Crystal & System & Theory & Remark & Core-level Ir 4f7/2 binding energy (from the Fermi level, calibrated to one measured line) [eV] & Core-level Ir 4f7/2 binding-energy shift (relative to the substrate's own line) [eV] \\
\hline
clean Ir(111) surface & surface Ir atom (bonded to 9 Ir, and to O of the adsorbate; 0.1 Å above the adsorbate-free surface's top heavy atom; one of 3 alike) beside the adsorbed product of the step OH* → O* + H* (earlier: OH is adsorbed alone), coverage 0.98 per nm² & PBEsol ΔSCF on r2SCAN+rVV10 geometries & the product may have lower forms & 60.60 & -0.21 \\